First-principles data

When a vanadium dopant on a Si site in ε-FeSi (#198) (1/16 substitution) is calculated with GGA-PBEsol, the total magnetic moment per cell is 0.985 μ_B and the highest spin magnetic moment among all atomic sites is 0.329 μ_B.
We ran optB86b-vdW on an In dopant on a Zn site (In_Zn) (3-fold site) in Mg1 O6 W1 Zn2 (#146) (1/8 substitution) (remark: doubtful: the moment doesn't fit the electron count, so bands are partly filled on this k-mesh) and found that its total magnetic moment per cell is 0.846 μ_B and its highest spin magnetic moment among all atomic sites is 0.215 μ_B.
We ran r²SCAN on a Cu dopant on a Ta site (Cu_Ta) in M-type GdTaO4 (1/4 substitution) and found that its total magnetic moment per cell is 28 μ_B and its highest spin magnetic moment among all atomic sites is 6.930 μ_B.
We ran r2SCAN+rVV10 on a neutral missing Sr atom (v_Sr) in H2 S2 Sr1 (#164) (45-atom supercell) and found that its total magnetic moment per cell is 2 μ_B.